{"formula": "initially bare monoclinic HfO2(-111), then modified (O replaced by S: 0.8 per nm²)", "case": "recoil ejection of S from the surface, kick along the outward normal to the S atom, which has 3 S-Hf bonds to the surface and is outermost, 1.31 nm² cell at 0 K, one trajectory after a recoil of 8.819 eV", "xc": "r²SCAN molecular dynamics", "local moment μ_S (within atomic spheres, t = 7.54 fs) [Bohr magnetons]": 0.00, "local moment μ_S (within atomic spheres, t = 15.91 fs) [Bohr magnetons]": 0.00, "local moment μ_S (within atomic spheres, t = 24.18 fs) [Bohr magnetons]": 0.00, "local moment μ_S (within atomic spheres, t = 36.7 fs) [Bohr magnetons]": 0.33, "local moment μ_S (within atomic spheres, t = 52.91 fs) [Bohr magnetons]": 0.78, "local moment μ_S (within atomic spheres, t = 70.91 fs) [Bohr magnetons]": 0.86}